First-principles data

## gas-phase reaction Zr(OiPr)4 + H2O → Zr(OH)(OiPr)3 + iPrOH
ωB97M(2)//PBE0-D3(BJ) results
remark: not checked against measurements; the saddle lies below the separated products; the reactants first form a complex; the barrier from the reactants' complex may be much higher
ΔH‡ (298 K), one step, relative to separated reactants: -10.7 kJ/mol

## gas-phase ligand exchange NbH3Cp2 + Al(CH3)3 → NbH2(CH3)Cp2 + AlH(CH3)2
ωB97M-V//ωB97X-D3(BJ) results
remark: not checked against measurements
enthalpy of the singlet transition state relative to the separated reactants at 298 K: 109.8 kJ/mol